Calculated properties

[r²SCAN+rVV10] W(110) (clean surface), surface W atom (bonded to 10 W, and to Al of the adsorbate; level with the adsorbate-free surface's top heavy atom; one of 3 alike) beside reacted AlMe3 (split into CH3Al (on W) and 2 × CH3 (on W)), adsorbate coverage of 0.88 per nm² (remark: other products may be lower): shortest bond length W-W = 2.68 Å, longest bond length W-W = 3.25 Å, bond length W-Al (to the adsorbate) = 2.61 Å